At the DFT (r2SCAN) level, Zn2AgPdSc4 [R-3m] shows a field gradient Vzz (Pd) of 1.51 ×10²¹ V/m², a field gradient's asymmetry (Pd) of 0.00, a quadrupole coupling size (Pd) of 24.0 MHz, a highest NQR line (Pd) of 7.21 MHz, a field gradient Vzz (Ag) of -1.11 ×10²¹ V/m² and a field gradient's asymmetry (Ag) of 0.00. At the r2SCAN+U level, Co2CdF6 [P-31m] shows an energy above hull of 25 meV/atom and a density of 4.97 g/cm³.